Computed values

According to r2SCAN on HSE06 geometries, B on Al's site next to C on N's site in wurtzite AlN [P63mc] (charge +2, spin 1/2, about Cs symmetry, nucleus: Al with 4 N at 1.86 to 2.02 Å, 3.13 Å from the atom with the most spin, mean of 2 alike) (remark: the isotropic part lacks core polarization) has an isotropic ²⁷Al hyperfine coupling a of 36.1 MHz and an axial ²⁷Al hyperfine coupling b (A∥ = a + 2b) of 3.30 MHz.